First-principles data

| Compound | Symmetry | System | Theory | Remark | Result |
|---|---|---|---|---|---|
| SiH₂I₂* → SiH₂I* + I* on the Si-terminated Mo₃Si(110) surface with 3.0 CO/nm² preadsorbed | - | slab cell with a surface area of 1.35 nm² | harmonic transition-state theory on optB88-vdW//rev-vdW-DF2 | the same calculation in rev-vdW-DF2 missed its lab check on clean surfaces' barriers; it may split as it lands | lg(k_fwd/s⁻¹) at 200 °C 10.8; lg(k_fwd/s⁻¹) at 300 °C 11.1; lg(k_fwd/s⁻¹) at 400 °C 11.3 |
| hydroxylated (101) face of α-cristobalite SiO₂ with 4.9 OH nm⁻² present as single silanols | - | band of the bend of NH bonded to N and Ru (the lower in wavenumber of 2 such; one mode per cell) at the reacting site after the step O-Ru(EtCp)* + N2H4 → O-Ru(NHNH2)* + EtCpH (earlier: Ru(EtCp)(dmpd) binds at O-H and loses dmpd as Hdmpd; dmpd = 2,4-dimethylpentadienyl), 1.6 nm² per periodic cell | GGA-PBEsol | not checked against measurements; the product may have lower forms | IR intensity per cell with the field normal to the surface 6.9 km/mol |
| interstitial H at the Σ5 (210)[001] symmetric tilt grain boundary in diamond-cubic Si | - | charge state +1, one solute atom per 0.99 nm² | DD-PBE0 | not checked against measurements; no finite-size charge correction | minimum segregation energy over all sites, relative to an interstitial site in bulk Si (negative if bound) -0.35 eV |
| Al(CH₃)₂ on the Al/Ir-terminated IrAl(110) surface at an initial Ir adatom coverage of 15.6 nm⁻² | - | slab cell with a surface area of 1.02 nm² | rev-vdW-DF2 | an adsorbed state may be short-lived | smallest bond length between Al of the adsorbate and Ir of the surface 2.45 Å; smallest bond length between C of the adsorbate and Ir of the surface 2.18 Å; longest Al-C bond length in the adsorbate 2.31 Å; longest C-H bond length in the adsorbate 1.11 Å |
| bare GaN (101̄0) substrate | - | surface Ga atom (bonded to 3 N, and to C of the adsorbate; 0.1 Å above the adsorbate-free surface's top heavy atom) beside intact adsorbed AlMe3, areal coverage of 1.01 per square nanometer | HSE06 ΔSCF on r2SCAN+rVV10 geometries | its lab check passed, but had no case like this; partly dissociated, with a bond stretched by over 18%; at best metastable, as a reacted form is lower | Ga 2p3/2 core-level shift with respect to the substrate line -0.23 eV |
| anatase TiO2 with 1 La for Ti and 1 Cl for O in 16 formula units | - | lowest arrangement found, stress-free, space group P1, the ideal anatase cell's axes a ≤ b | GGA-PBEsol | not checked against measurements; the cell is polar, so this may be a frozen ferroelectric's response; includes local shifts around the defects | ionic polarization P_ion (nominal charges) 11.8 μC/cm2 |
| monoclinic HfO2 | P21/c | N on O's site next to Sc on Hf's site, charge -1, spin 1/2, on the O site with 4 Hf at a mean 2.20 Å, about C1 symmetry, nucleus: O with 3 Hf at 2.04 to 2.16 Å, 2.78 Å from the atom with the most spin | DD-PBE0 on HSE06 geometries | this charge is never the stable one | isotropic hyperfine parameter a for ¹⁷O -8.64 MHz; ¹⁷O dipolar hyperfine coupling T (A∥ = a_iso + 2T) -5.69 MHz; ¹⁷O nuclear quadrupole coupling e²Qq/h -0.64 MHz; Voronoi spin population of the atom 0.033 electrons |
| deprotonation of [Y(H₃SiO₄)(H₂O)₇]²⁺ in water to give [Y(H₃SiO₄)(OH)(H₂O)₆]⁺ and H⁺ | - | ligand, in any protonation state: silicate | ωB97M-V/C-PCM//B3LYP-D4 with no outer waters and a literature proton hydration energy | the same calculation in ωB97M-V/SMD missed its lab check | pK_a at 25 °C 4.6 |
| clean p(2×2)-reconstructed Si₀.₅Ge₀.₅(100) surface with asymmetric dimers | - | Si atom (in Cl5Si2; bonded to 3 Cl and Si) of reacted Si2Cl6 (split into Cl5Si2 (on Ge) and Cl (on Si)), areal coverage of 0.82 per square nanometer | r2SCAN ΔSCF on r2SCAN+rVV10 geometries | its lab check passed, but had no case like this; one random arrangement of the alloy; other products may be lower | Si 2p3/2 core ionization energy (relative to the vacuum level of the surface with no adsorbate, calibrated using one experimental peak) 107.81 eV; Si 2p3/2 core-level shift with respect to the substrate line 3.60 eV; initial-state part of BE(Si 2p3/2) − BE(substrate Si 2p3/2) 2.51 eV; core-hole screening contribution to the Si 2p3/2 BE shift relative to the substrate signal 1.09 eV |
| wurtzite AlN | P63mc | C on Al's site, charge +2, Cs symmetry, local vibrational mode: the 3rd highest of 3, mostly of atoms other than the defect's C | HSE06 at r2SCAN's lattice | may lie within the host's longitudinal optical band | harmonic wavenumber ν̃ 958 1/cm |
| ZnSe (zinc selenide) | - | V_Se-In_Zn, charge -1, atom: Zn with 1 Zn at 2.48 Å and 3 Se at 2.51 to 2.90 Å, 2.0 Å from the defect | r2SCAN meta-GGA | - | ground-state Bader charge of Zn 0.45 e; Zn Bader charge variation ΔQ with respect to the perfect lattice -0.35 e |
| gaseous GaMe2(nPr) | - | name: dimethyl(propyl)gallium | binary-encounter-Bethe (BEB) theory on G0W0 levels//ωB97X-D3(BJ) | this method missed its lab check | peak electron-impact total ionization cross section (TICS) 18.9 Å² |